| Compound | System | Theory | Remark | Result |
|---|---|---|---|---|
| clean (0001) surface of ruthenium | RuO4 adsorbed on a full inhibitor layer of 1-hexyne (bound by BuCCH → C6H9* + ½ H2; 6.3 per nm²), 1.57 nm² surface unit cell | transition-state theory on optB88-vdW//r2SCAN+rVV10 | not checked against measurements; its electronic state is in doubt; the adsorbed precursor is ionized, so this holds only at about one per cell; with estimated vibrations | Arrhenius E_des for intact molecular desorption at 250 °C 0.76 eV; lg(k_des/s⁻¹), molecular desorption, T = 150 °C 6.3; lg(k_des/s⁻¹), molecular desorption, T = 250 °C 8.1; lg(k_des/s⁻¹), molecular desorption, T = 350 °C 9.2 |
| amorphous TiO2 (4.1 OH/nm²) after the reaction Mo(C6H6)2 → Mo(C6H6)* + C6H6 | H2 adsorbed, 1.46 nm² surface unit cell | transition-state theory on optB88-vdW//r2SCAN+rVV10 | not checked against measurements; one patch of a glass that a learned potential made; the precursor's own reaction is doubtful | Arrhenius E_des for intact molecular desorption at 250 °C 0.44 eV; lg(k_des/s⁻¹), molecular desorption, T = 150 °C 10.2; lg(k_des/s⁻¹), molecular desorption, T = 250 °C 11.2; lg(k_des/s⁻¹), molecular desorption, T = 350 °C 11.9; lg(k_des/s⁻¹), molecular desorption, T = 450 °C 12.4 |
| methylated a-SiO2 representing SiOCH, with surface densities of 2.8 nm⁻² for Si-CH3 and 1.4 nm⁻² for OH | tris(dimethylamino)silane adsorbed on a full inhibitor layer of (dimethylamino)trimethylsilane (bound by SiMe3(NMe2) + H* → SiC3H9* + C2H7N; 0.7 per nm²), 1.45 nm² surface unit cell | transition-state theory on ωB97M-V//r2SCAN+rVV10 | not checked against measurements; one patch of a glass that a learned potential made; the slab may have a lower form; with estimated vibrations | Arrhenius E_des for intact molecular desorption at 250 °C 0.73 eV; lg(k_des/s⁻¹), molecular desorption, T = 150 °C 9.7; lg(k_des/s⁻¹), molecular desorption, T = 250 °C 11.3; lg(k_des/s⁻¹), molecular desorption, T = 350 °C 12.5 |
| a-HfO2 with an OH site density of 6.7 sites/nm² | diethylzinc adsorbed, 1.19 nm² surface unit cell | transition-state theory on rev-vdW-DF2//r2SCAN+rVV10 | not checked against measurements; one patch of a glass that a learned potential made | Arrhenius E_des for intact molecular desorption at 250 °C 0.66 eV; lg(k_des/s⁻¹), molecular desorption, T = 150 °C 9.3; lg(k_des/s⁻¹), molecular desorption, T = 250 °C 10.9; lg(k_des/s⁻¹), molecular desorption, T = 350 °C 11.9; lg(k_des/s⁻¹), molecular desorption, T = 450 °C 12.6 |
| clean (111) surface of platinum | H2O adsorbed on a full inhibitor layer of 3-hexyne (bound by hexyne → C6H9* + ½ H2; 3.0 per nm²), 1.67 nm² surface unit cell | transition-state theory on rev-vdW-DF2//r2SCAN+rVV10 | r2SCAN+rVV10 missed its lab check on layers' densities and losses | Arrhenius E_des for intact molecular desorption at 250 °C 0.12 eV; lg(k_des/s⁻¹), molecular desorption, T = 150 °C 12.3; lg(k_des/s⁻¹), molecular desorption, T = 250 °C 12.6; lg(k_des/s⁻¹), molecular desorption, T = 350 °C 12.7; lg(k_des/s⁻¹), molecular desorption, T = 450 °C 12.8 |
| wurtzite CoO(0001) with 5.7 bridging OH per nm² (a model of cobalt's native oxide) | tricarbonyl(trimethylenemethane)ruthenium adsorbed on a full inhibitor layer of (dimethylamino)trimethylsilane (bound by SiMe3(NMe2) + H* → SiC3H9* + C2H7N; 2.8 per nm²), less one molecule per cell,, 1.40 nm² cell | transition-state theory on HSE06-D3(BJ)//r2SCAN+rVV10 | not checked against measurements; with estimated vibrations | Arrhenius E_des for intact molecular desorption at 250 °C 0.74 eV; lg(k_des/s⁻¹), molecular desorption, T = 150 °C 8.7; lg(k_des/s⁻¹), molecular desorption, T = 250 °C 10.4; lg(k_des/s⁻¹), molecular desorption, T = 350 °C 11.6 |
| clean TiN(100) surface | MoO2Cl2 adsorbed on a full inhibitor layer of 1,2-ethanedithiol (bound by ethanedithiol → C2H5S2* + ½ H2; 3.4 per nm²), 1.78 nm² surface unit cell | transition-state theory on optB88-vdW//r2SCAN+rVV10 | not checked against measurements; the inhibitors move aside, over an unknown barrier; the reference layer relaxed to a lower form; with estimated vibrations | Arrhenius E_des for intact molecular desorption at 400 °C 1.89 eV; lg(k_des/s⁻¹), molecular desorption, T = 250 °C 0.9; lg(k_des/s⁻¹), molecular desorption, T = 400 °C 5.0; lg(k_des/s⁻¹), molecular desorption, T = 550 °C 7.6 |
| disordered RuO2 layer on Ru(0001), with 3.8 OH per nm² (a model of ruthenium's native oxide) | bis(ethylcyclopentadienyl)ruthenium adsorbed on a full inhibitor layer of acetylacetone (enol) (bound by Hacac + OH* → C5H7O2* + H2O; 2.5 per nm²), less one molecule per cell,, 1.57 nm² cell | transition-state theory on rev-vdW-DF2//r2SCAN+rVV10 | not checked against measurements; its electronic state is in doubt; one patch of a glass that a learned potential made; with estimated vibrations | Arrhenius E_des for intact molecular desorption at 250 °C 1.00 eV; lg(k_des/s⁻¹), molecular desorption, T = 150 °C 6.4; lg(k_des/s⁻¹), molecular desorption, T = 250 °C 8.6; lg(k_des/s⁻¹), molecular desorption, T = 350 °C 10.2 |
| amorphous MoO3 with 4.1 OH per nm² (a model of molybdenum's native oxide) | H2O adsorbed on a full inhibitor layer of butylphosphonic acid (bound by BuPO3H2 + OH* → PC4H10O3* + H2O; 3.4 per nm²), 1.46 nm² cell | transition-state theory on r2SCAN+rVV10 | this method missed its lab check on layers' densities and losses; one patch of a glass that a learned potential made | Arrhenius E_des for intact molecular desorption at 250 °C 0.35 eV; log10 A (s⁻¹), molecular desorption, 250 °C 15.4; lg(k_des/s⁻¹), molecular desorption, T = 150 °C 11.3; lg(k_des/s⁻¹), molecular desorption, T = 250 °C 12.1; lg(k_des/s⁻¹), molecular desorption, T = 350 °C 12.6; lg(k_des/s⁻¹), molecular desorption, T = 450 °C 13.0 |
| clean (110) surface of tungsten | dicarbonyl(methylcyclopentadienyl)(nitrosyl)molybdenum adsorbed on a full inhibitor layer of butanethiol (bound by BuSH → C4H9S* + ½ H2; 6.1 per nm²), less one molecule per cell,, 1.48 nm² surface unit cell | transition-state theory on optB88-vdW//r2SCAN+rVV10 | not checked against measurements; it binds more strongly between the inhibitors; the reference layer relaxed to a lower form; with estimated vibrations | Arrhenius E_des for intact molecular desorption at 250 °C 0.73 eV; lg(k_des/s⁻¹), molecular desorption, T = 150 °C 9.2; lg(k_des/s⁻¹), molecular desorption, T = 250 °C 10.9; lg(k_des/s⁻¹), molecular desorption, T = 350 °C 12.0 |
| rutile SnO2(110) bearing 4.7 on-top (terminal) OH and 4.7 bridging OH per square nanometre | tricarbonyl(trimethylenemethane)ruthenium adsorbed on a full inhibitor layer of (dimethylamino)trimethylsilane (bound by SiMe3(NMe2) + H* → SiC3H9* + C2H7N; 2.3 per nm²), less one molecule per cell,, 1.29 nm² surface unit cell | transition-state theory on rev-vdW-DF2//r2SCAN+rVV10 | not checked against measurements; sensitive to the slab's thickness; with estimated vibrations | Arrhenius E_des for intact molecular desorption at 250 °C 0.48 eV; lg(k_des/s⁻¹), molecular desorption, T = 150 °C 11.8; lg(k_des/s⁻¹), molecular desorption, T = 250 °C 13.0 |
| clean TiC(100) surface | tricarbonyl(trimethylenemethane)ruthenium adsorbed on a full inhibitor layer of butanethiol (bound by BuSH → C4H9S* + H*; 2.5 per nm²), less one molecule per cell,, 1.21 nm² surface unit cell | transition-state theory on r2SCAN+rVV10 | not checked against measurements; with estimated vibrations | Arrhenius E_des for intact molecular desorption at 250 °C 1.56 eV; log10 A (s⁻¹), molecular desorption, 250 °C 19.9; lg(k_des/s⁻¹), molecular desorption, T = 150 °C 1.3; lg(k_des/s⁻¹), molecular desorption, T = 250 °C 4.8; lg(k_des/s⁻¹), molecular desorption, T = 350 °C 7.3 |